## InSb (F-43m) with Te on 3.12% of the Sb sites (4.5×10²⁰ cm⁻³), periodic array of neutral dopants, at the undoped r2SCAN+rVV10 lattice, no spin-orbit coupling
LAK on r²SCAN geometries results
remark: not checked against measurements
VBM energy of the doped crystal relative to the pristine VBM, after alignment at the host cores: -0.060 eV
valence-band-edge spectral weight after doping: 99 %
percentage contribution of tellurium to the valence band maximum (VBM): 1.5 %
change in CBM energy due to doping, with the host atom cores as reference: -0.069 eV
spectral weight retained by the conduction band edge: 99 %
Te character at the bottom of the conduction band: 1.5 %

## In-site-doped InSb (F-43m) with 2.3×10²⁰ Si atoms per cm³ (1.56% of that sublattice), periodic dopant array, charge state q = 0, cell fixed to the undoped r2SCAN+rVV10 lattice, no SOC
TASK on r²SCAN geometries results
remark: not checked against measurements
VBM energy of the doped crystal relative to the pristine VBM, after alignment at the host cores: -0.024 eV
valence-band-edge spectral weight after doping: 99 %
percentage contribution of silicon to the valence band maximum (VBM): 0.1 %
change in CBM energy due to doping, with the host atom cores as reference: -0.095 eV
spectral weight retained by the conduction band edge: 93 %
Si character at the bottom of the conduction band: 2.1 %

## Zn2SnO4 (P4122) doped with 3.1×10^21 cm^-3 H on O sites (6.25% substitution), neutral charge state, periodic dopant images, 3 Zn and 1 Sn nearest neighbours, cell held at the pristine r2SCAN lattice, site symmetry 1, SOC neglected
TASK on r²SCAN geometries results
remark: not checked against measurements; its carriers are neither clearly free nor bound
VBM energy of the doped crystal relative to the pristine VBM, after alignment at the host cores: -0.051 eV
valence-band-edge spectral weight after doping: 81 %
percentage contribution of hydrogen to the valence band maximum (VBM): 0.0 %
change in CBM energy due to doping, with the host atom cores as reference: 0.348 eV
spectral weight retained by the conduction band edge: 86 %
H character at the bottom of the conduction band: 4.3 %

## Ga-site-doped GaAs (F-43m) with 6.9×10²⁰ Sc atoms per cm³ (3.12% of that sublattice), periodic neutral impurities, r2SCAN lattice of the undoped host, spin-orbit coupling neglected
TASK on r²SCAN geometries results
remark: not checked against measurements
VBM energy of the doped crystal relative to the pristine VBM, after alignment at the host cores: -0.071 eV
valence-band-edge spectral weight after doping: 97 %
percentage contribution of scandium to the valence band maximum (VBM): 3.5 %
change in CBM energy due to doping, with the host atom cores as reference: 0.034 eV
spectral weight retained by the conduction band edge: 89 %
Sc character at the bottom of the conduction band: 0.0 %

## F-43m phase of ZnSe with Na-for-Zn substitution at 6.25% of the Zn positions (doping level 1.4×10²¹ cm⁻³), periodic neutral impurities, r2SCAN lattice of the undoped host, spin-orbit coupling neglected
LAK on r²SCAN geometries results
remark: not checked against measurements
VBM energy of the doped crystal relative to the pristine VBM, after alignment at the host cores: 0.117 eV
valence-band-edge spectral weight after doping: 93 %
percentage contribution of sodium to the valence band maximum (VBM): 0.2 %
change in CBM energy due to doping, with the host atom cores as reference: 0.211 eV
spectral weight retained by the conduction band edge: 94 %
Na character at the bottom of the conduction band: 0.4 %

## Pb-doped InGaZnO4 (R3m, 6.25% of In sites, 7.7×10²⁰ cm⁻³), periodically doped crystal, Ga and Zn segregated by layer, neutral dopants, cell held at the pristine r2SCAN size and shape, no spin-orbit interaction
r²SCAN results
remark: not checked against measurements; its carriers are neither clearly free nor bound
VBM energy of the doped crystal relative to the pristine VBM, after alignment at the host cores: 0.004 eV
valence-band-edge spectral weight after doping: 99 %
percentage contribution of lead to the valence band maximum (VBM): 0.0 %
VBM exchange splitting ΔEex (minority − majority): 0.004 eV

## zinc-blende SiC (3C, F-43m) with 3.12% O substitution on the Si sublattice (1.5×10²¹ dopants/cm³), non-SOC calculation, ordered array of charge-neutral dopants, local symmetry C2v, undoped lattice constants from r2SCAN
HSE06 on r²SCAN geometries results
remark: not checked against measurements
VBM energy of the doped crystal relative to the pristine VBM, after alignment at the host cores: -0.011 eV
valence-band-edge spectral weight after doping: 88 %
percentage contribution of oxygen to the valence band maximum (VBM): 4.2 %
VBM exchange splitting ΔEex (minority − majority): 0.049 eV
change in CBM energy due to doping, with the host atom cores as reference: 0.203 eV
spectral weight retained by the conduction band edge: 92 %

## GaAs (F-43m) with Mn on 3.12% of the Ga sites (6.9×10²⁰ cm⁻³), periodic array of neutral dopants, at the undoped r2SCAN lattice, site symmetry -43m, no spin-orbit coupling
r²SCAN results
remark: not checked against measurements
VBM energy of the doped crystal relative to the pristine VBM, after alignment at the host cores: 0.084 eV
valence-band-edge spectral weight after doping: 80 %
percentage contribution of manganese to the valence band maximum (VBM): 8.2 %
VBM exchange splitting ΔEex (minority − majority): -0.316 eV
change in CBM energy due to doping, with the host atom cores as reference: 0.067 eV
spectral weight retained by the conduction band edge: 92 %

## rutile-phase GeO2 (space group P42/mnm) with 4.17% of the Ge atoms replaced by Nb (1.5×10²¹ cm⁻³), periodic neutral impurities, r2SCAN lattice of the undoped host, spin-orbit coupling neglected
r²SCAN results
remark: not checked against measurements
VBM energy of the doped crystal relative to the pristine VBM, after alignment at the host cores: -0.021 eV
valence-band-edge spectral weight after doping: 99 %
percentage contribution of niobium to the valence band maximum (VBM): 0.1 %
VBM exchange splitting ΔEex (minority − majority): -0.001 eV
change in CBM energy due to doping, with the host atom cores as reference: 0.210 eV
spectral weight retained by the conduction band edge: 92 %

## SnO2 (P42/mnm) with I on 2.08% of the O sites (1.1×10²¹ cm⁻³), periodic array of neutral dopants, at the undoped r2SCAN lattice, site symmetry m, no spin-orbit coupling
r²SCAN results
remark: not checked against measurements; another form is close in energy, and other methods may prefer it
VBM energy of the doped crystal relative to the pristine VBM, after alignment at the host cores: -0.146 eV
valence-band-edge spectral weight after doping: 60 %
percentage contribution of iodine to the valence band maximum (VBM): 8.8 %
change in CBM energy due to doping, with the host atom cores as reference: 0.030 eV
spectral weight retained by the conduction band edge: 95 %
I character at the bottom of the conduction band: 2.3 %

## boron-doped β-Ga2O3 (C2/m) at a doping level of 6.3×10²⁰ cm⁻³ (1.67% of the gallium sites), r2SCAN cell dimensions of the dopant-free crystal, periodic neutral dopants on 4-coordinate sites with O ligands, local point group m, spin-orbit effects excluded
LAK on r²SCAN geometries results
remark: not checked against measurements; another form is close in energy, and other methods may prefer it
VBM energy of the doped crystal relative to the pristine VBM, after alignment at the host cores: -0.002 eV
valence-band-edge spectral weight after doping: 90 %
percentage contribution of boron to the valence band maximum (VBM): 0.0 %
change in CBM energy due to doping, with the host atom cores as reference: 0.011 eV
spectral weight retained by the conduction band edge: 99 %
B character at the bottom of the conduction band: 0.2 %

## InAs (F-43m) with Ga on 1.56% of the In sites (2.8×10²⁰ cm⁻³), periodic array of neutral dopants, at the undoped r2SCAN+rVV10 lattice, no spin-orbit coupling
r²SCAN results
remark: not checked against measurements
VBM energy of the doped crystal relative to the pristine VBM, after alignment at the host cores: -0.004 eV
valence-band-edge spectral weight after doping: 100 %
percentage contribution of gallium to the valence band maximum (VBM): 0.3 %
change in CBM energy due to doping, with the host atom cores as reference: -0.017 eV
spectral weight retained by the conduction band edge: 100 %
Ga character at the bottom of the conduction band: 1.0 %

## ZnO (P63mc) with Ce on 2.78% of the Zn sites (1.2×10²¹ cm⁻³), periodic array of neutral dopants, at the undoped r2SCAN lattice, site symmetry m, no spin-orbit coupling
LAK on r²SCAN geometries results
remark: not checked against measurements; another form is close in energy, and other methods may prefer it
VBM energy of the doped crystal relative to the pristine VBM, after alignment at the host cores: -0.009 eV
valence-band-edge spectral weight after doping: 89 %
percentage contribution of cerium to the valence band maximum (VBM): 0.1 %
VBM exchange splitting ΔEex (minority − majority): 0.000 eV
change in CBM energy due to doping, with the host atom cores as reference: 0.057 eV
spectral weight retained by the conduction band edge: 93 %

## 2H-WSe2 (P63/mmc) with Re on 12.5% of the W sites (2.0×10²¹ cm⁻³), bulk layered crystal, periodic array of neutral dopants, at the undoped r2SCAN+rVV10 lattice, site symmetry mm2, no spin-orbit coupling
TASK on r²SCAN+rVV10 geometries results
remark: not checked against measurements; another form is close in energy, and other methods may prefer it; its carriers are neither clearly free nor bound
VBM energy of the doped crystal relative to the pristine VBM, after alignment at the host cores: -0.113 eV
valence-band-edge spectral weight after doping: 95 %
percentage contribution of rhenium to the valence band maximum (VBM): 7.3 %